When KBaAmO4 (I4mm) is calculated with r²SCAN, the magnitude of the Ba quadrupole coupling constant is 52.0 MHz and the highest Ba NQR frequency is 26.0 MHz.
We ran r²SCAN+rVV10 on C7H17NO7S (P-1) and found that its magnitude of the S quadrupole coupling constant is 3.83 MHz and its highest S NQR frequency is 2.21 MHz.
When BaSrIn4 (P-6m2) is calculated with r²SCAN, the magnitude of the Sr quadrupole coupling constant is 4.38 MHz and the highest Sr NQR frequency is 0.729 MHz.
We ran r²SCAN+U+rVV10 on MnAlBr6 (C2/m) and found that its magnitude of the Al quadrupole coupling constant is 6.07 MHz and its highest Al NQR frequency is 1.81 MHz.
We ran r²SCAN+rVV10 on Ba(NH3)2(BH4)2 (Pnc2) and found that its magnitude of the B quadrupole coupling constant is 0.189 MHz, its highest B NQR frequency is 0.109 MHz, its nitrogen electric field gradient (V_zz) is -7.18 ×10²¹ V/m², its nitrogen electric field gradient (EFG) asymmetry parameter is 0.07, its magnitude of the N quadrupole coupling constant is 3.55 MHz and its highest N NQR frequency is 2.72 MHz.
When CsRb2Ca2F7 (I4/mmm) is calculated with r²SCAN, the magnitude of the Rb quadrupole coupling constant is 11.3 MHz, the highest Rb NQR frequency is 5.63 MHz, the calcium electric field gradient (V_zz) is -0.097 ×10²¹ V/m², the calcium electric field gradient (EFG) asymmetry parameter is 0.00, the magnitude of the Ca quadrupole coupling constant is 0.096 MHz and the highest Ca NQR frequency is 0.021 MHz.
We ran r²SCAN on LaVGe3 (P63/mmc) and found that its magnitude of the V quadrupole coupling constant is 0.704 MHz, its highest V NQR frequency is 0.151 MHz, its germanium electric field gradient (V_zz) is 3.04 ×10²¹ V/m², its germanium electric field gradient (EFG) asymmetry parameter is 0.83, its magnitude of the Ge quadrupole coupling constant is 14.4 MHz and its highest Ge NQR frequency is 2.26 MHz.
When BaCdPH (R-3m) is calculated with r²SCAN, the magnitude of the H quadrupole coupling constant is 0.018 MHz and the highest H NQR frequency is 0.013 MHz.
When MgRuZn2 (P4/mmm) is calculated with r²SCAN, the magnitude of the Ru quadrupole coupling constant is 39.1 MHz, the highest Ru NQR frequency is 11.7 MHz, the zinc electric field gradient (V_zz) is 5.96 ×10²¹ V/m², the zinc electric field gradient (EFG) asymmetry parameter is 0.11, the magnitude of the Zn quadrupole coupling constant is 17.6 MHz and the highest Zn NQR frequency is 5.26 MHz.
When Ni3InAs (Pmmn) is calculated with r²SCAN, the magnitude of the As quadrupole coupling constant is 68.9 MHz and the highest As NQR frequency is 36.5 MHz.
When CsNaHfO3 (Cmcm) is calculated with r²SCAN, the magnitude of the Na quadrupole coupling constant is 1.18 MHz, the highest Na NQR frequency is 0.599 MHz, the hafnium electric field gradient (V_zz) is -15.1 ×10²¹ V/m², the hafnium electric field gradient (EFG) asymmetry parameter is 1, the magnitude of the Hf quadrupole coupling constant is 1231 MHz and the highest Hf NQR frequency is 235 MHz.
We ran r²SCAN+U on CoPdIrO6 (P-31c) and found that its magnitude of the O quadrupole coupling constant is 6.22 MHz and its highest O NQR frequency is 1.81 MHz.
When BiInS3 (P21/m) is calculated with r²SCAN+rVV10, the magnitude of the In quadrupole coupling constant is 65.4 MHz and the highest In NQR frequency is 10.6 MHz.
When LaMgIrZn2 (Imm2) is calculated with r²SCAN, the magnitude of the Mg quadrupole coupling constant is 3.73 MHz and the highest Mg NQR frequency is 1.06 MHz.
We ran r²SCAN on La3Ru2B2N3 (I4/mmm) and found that its magnitude of the B quadrupole coupling constant is 1.38 MHz and its highest B NQR frequency is 0.692 MHz.
We ran r²SCAN on AgRhS2 (P63/mmc) and found that its magnitude of the S quadrupole coupling constant is 3.15 MHz and its highest S NQR frequency is 1.57 MHz.
When Zr2MnPd (P4/mmm) is calculated with r²SCAN, the magnitude of the Mn quadrupole coupling constant is 5.85 MHz, the highest Mn NQR frequency is 1.76 MHz, the palladium electric field gradient (V_zz) is -3.49 ×10²¹ V/m², the palladium electric field gradient (EFG) asymmetry parameter is 0.00, the magnitude of the Pd quadrupole coupling constant is 55.7 MHz and the highest Pd NQR frequency is 16.7 MHz.
When CuNiInF6 (P-31c) is calculated with r²SCAN+U, the magnitude of the Ni quadrupole coupling constant is 0.604 MHz, the highest Ni NQR frequency is 0.302 MHz, the indium electric field gradient (V_zz) is 6.58 ×10²¹ V/m², the indium electric field gradient (EFG) asymmetry parameter is 0.00, the magnitude of the In quadrupole coupling constant is 123 MHz and the highest In NQR frequency is 20.5 MHz.
We ran r²SCAN+rVV10 on ReNCl4 (I4) and found that its magnitude of the N quadrupole coupling constant is 3.63 MHz, its highest N NQR frequency is 2.72 MHz, its chlorine electric field gradient (V_zz) is 15.8 ×10²¹ V/m², its chlorine electric field gradient (EFG) asymmetry parameter is 0.55, its magnitude of the Cl quadrupole coupling constant is 31.2 MHz and its highest Cl NQR frequency is 16.4 MHz.
When HfFeCoB2 (I-4m2) is calculated with r²SCAN, the magnitude of the B quadrupole coupling constant is 0.194 MHz and the highest B NQR frequency is 0.107 MHz.
When Sr2ZnTeO6 (C2/m) is calculated with r²SCAN, the magnitude of the Zn quadrupole coupling constant is 1.80 MHz, the highest Zn NQR frequency is 0.483 MHz, the tellurium electric field gradient (V_zz) is -0.38 ×10²¹ V/m² and the tellurium electric field gradient (EFG) asymmetry parameter is 0.58.
When Cr3B7O13Br (F-43c) is calculated with r²SCAN+U, the magnitude of the Br quadrupole coupling constant is 0.256 MHz and the highest Br NQR frequency is 0.128 MHz.
We ran r²SCAN on ReTc2N (P-6m2) and found that its magnitude of the Tc quadrupole coupling constant is 15.4 MHz, its highest Tc NQR frequency is 2.56 MHz, its nitrogen electric field gradient (V_zz) is 0.85 ×10²¹ V/m², its nitrogen electric field gradient (EFG) asymmetry parameter is 0.00, its magnitude of the N quadrupole coupling constant is 0.419 MHz and its highest N NQR frequency is 0.315 MHz.
We ran r²SCAN+U+rVV10 on TlNiInCl6 (P312) and found that its magnitude of the Cl quadrupole coupling constant is 22.0 MHz and its highest Cl NQR frequency is 11.5 MHz.